According to r²SCAN, Ga4CdMgS8 (space group P-4) has a r2SCAN gap without the coupling of 2.98 eV.

At the r²SCAN level, CuYRbBr5 (space group C2/c) shows a r2SCAN gap without the coupling of 2.27 eV.

At the r²SCAN level, C24H18N10O10 (space group P-1) shows a r2SCAN gap without the coupling of 1.93 eV.

According to r²SCAN, CeCs2Cl4F2 (space group C2/m) has a r2SCAN gap without the coupling of 2.00 eV.

According to r²SCAN, K3BP2 (space group C2/c) has a r2SCAN gap without the coupling of 2.03 eV.

According to r²SCAN, TlMgPO4·6H2O (space group Pmn2_1) has a r2SCAN gap without the coupling of 5.13 eV.

At the r²SCAN level, Re2OF8 (space group C2/m) shows a r2SCAN gap without the coupling of 0.37 eV.

At the r²SCAN level, elpasolite cesium sodium lanthanum bromide (space group Fm-3m) shows a r2SCAN gap without the coupling of 4.59 eV.